Crystal  Symmetry  System  Functional  Remark  Result
Cs2CuKRb2Sb2  R-3m  +2% biaxial strain in the (10-10) plane  DSH  -  calculated lowest direct band-gap energy E_dir 1.606 eV
Co2Ni3  I4/mmm  -  PET-OMat-S (machine-learned potential)  without LO-TO splitting  top zone-centre optical mode 277 1/cm
Bi3SbSe3  P21/m  -  hybrid DFT (HSE06)  -  calculated lowest direct band-gap energy E_dir 0.835 eV
NiO4Y2  I4/mmm  -  DFT (PBEsol)  -  calculated energy band gap 0.0 eV